formula & symmetry & theory & real relative permittivity (n² − k²) at 633 nm & imaginary part of the relative permittivity at 633 nm \\
\hline
La₃N₂Br & P6₃/mmc & r2SCAN meta-GGA & -0.61 & 2.4 \\
Sc₃Ir₅B₂ & P4/mbm & r2SCAN meta-GGA & 3.5 & 26 \\
CaRh4In8 & I4/mmm & r2SCAN meta-GGA & -2.3 & 11 \\
HfZrNiP & P2₁/m & r2SCAN meta-GGA & 3.0 & 15 \\